crystal; symmetry; case; functional; result
Ga2InB2As5; Cm; -; r2SCAN meta-GGA; "lattice constant a 6.619 Å; lattice constant b 3.821 Å; lattice constant c 16.07 Å"
A15 AuTa3; -; Re atom occupying a Ta lattice site, 1-in-24 replacement; r2SCAN+rVV10; density of states within about 0.4 eV of the Fermi level 1.014 states/eV per atom